DFT results

(CO2)2(SO3) [C2] by r²SCAN+rVV10 -> calculated band gap 4.67 eV